Simulation summary

## rhombohedral Pb4SSe2Te in R3m, rhombohedral
PET-OMat-S (machine-learned potential) results
volume: 30.5 Å³/atom

## cubic HgSr3F8 in Pm-3m, cubic
r2SCAN results
CBM effective mass: 0.69 mₑ

## monoclinic Sc3In2P5 in C2/m, monoclinic
r2SCAN results
volume: 19.8 Å³/atom

## monoclinic Ru5Ge in P2/m, monoclinic, under uniaxial strain of +2% in the [010] direction, other dimensions fixed
SOGGA results
DOS near E_F (about ±0.2 eV): 1.065 states/eV per atom
E_strain: 6.746 meV atom⁻¹
uniaxial tensile stress (negative in compression): 8.124 GPa

## monoclinic Al2B2AsP3 in Pm, monoclinic
r2SCAN results
volume: 16.3 Å³/atom

## A15 Ta3Au in Pm-3n
HSE06 results
remark: without LO-TO splitting
highest-frequency Γ mode without LO–TO splitting: 253 cm^-1

## CsH2N in Cm
TASK results
calculated lowest direct band-gap energy E_dir: 4.561 eV

## trigonal Cu2Ag2LaMg in P-3m1, trigonal, in the unit cell of MgLaAg2Zn2
r2SCAN results
lowest optical phonon frequency at Γ (imaginary shown as negative): 58.45 cm^-1

## rhombohedral Zn2KBO3Cl2 in R32, rhombohedral, (0001) plane strained biaxially by +0.75%
HSE06 results
calculated lowest direct band-gap energy E_dir: 5.904 eV
E_strain: 0.821 meV atom⁻¹
half-trace of the in-plane stress tensor (compression negative): 0.825 GPa

## orthorhombic WGe5C6 in C222, orthorhombic, pressurized to 6 GPa
r2SCAN results
volume: 12.0 Å³/atom

## TiNb4 in R-3m
r2SCAN results
DOS near E_F (about ±0.2 eV): 1.429 states/eV per atom
isotropically averaged Drude plasma energy: 5.539 eV
basal-plane Drude plasma energy ħω_p: 5.729 eV
intraband plasma frequency ω_p (E ∥ c): 5.136 eV
direction-averaged resistivity scaling figure of merit (ρ_0λ): 7.005 10⁻¹⁶ Ω m²
product of resistivity and electron mean free path in the ab plane: 6.631 10⁻¹⁶ Ω m²

## tetragonal CaRb2Cl2Br2 in I4/mmm, tetragonal
HSE06 results
calculated lowest direct band-gap energy E_dir: 5.691 eV

## La2NbAsO8 in I-4m2
BEEF-vdW results
volume: 16.3 Å³/atom

## tetragonal Ru5GeSi4 in P4/mmm, tetragonal
PBEsol results
single-crystal elastic constant C44: 83.79 GPa
ν (Hill average): 0.315
polycrystalline longitudinal sound velocity: 6.803 km/s
isotropic aggregate V_S: 3.537 km/s
Debye characteristic temperature from elastic data: 507.1 K

## cubic Ni3MnS4 in P-43m, cubic
PBEsol results
remark: without LO-TO splitting
highest-frequency Γ mode without LO–TO splitting: 437 cm^-1

## BaCaZn2Ge2 in Imm2
SOGGA results
E_form: -0.48 eV/atom

## orthorhombic Al3GaAsP2Sb in Amm2, orthorhombic
LAK results
remark: doubtful: the cell isn't fully relaxed
CBM effective mass: 0.15 mₑ

## trigonal Cd2CaO3 in P-3m1, trigonal
RPA@r2SCAN results
E_form: -1.94 eV/atom

## orthorhombic Ca2NaKCl2Br4 in Amm2, orthorhombic
SevenNet-0 (machine-learned potential) results
volume: 30.5 Å³/atom

## PdNi2Ge4 in R-3m, +4.5% biaxial strain in the (0001) plane, other dimensions held
PET-OMat-S (machine-learned potential) results
E_strain: 47.06 meV atom⁻¹
half-trace of the in-plane stress tensor (compression negative): 9.428 GPa

## BaCa in Fd-3m, on the lattice of BaSr
HSE06 results
remark: doubtful
⟨v_F⟩: 2.920 10⁵ m/s

## tetragonal NiSc2Mg2 in I4/mmm, tetragonal, (001) plane strained biaxially by -1%
PBEsol results
volume: 19.6 Å³/atom

## trigonal ZrHf2Se2Te4 in P3m1, trigonal, -1.6% uniaxial deformation along [11-20]
r2SCAN+D3(BJ) results
avg. transverse strain ε_T: 0.306 %

## tetragonal AuPdZr4 in P4/mmm, tetragonal
PBEsol results
DOS near E_F (about ±0.2 eV): 0.551 states/eV per atom
G_VRH: 49.75 GPa
Young's modulus (Voigt–Reuss–Hill average): 132.8 GPa
single-crystal elastic constant C11: 205.9 GPa
single-crystal elastic constant C12: 86.53 GPa
single-crystal elastic constant C13: 116.6 GPa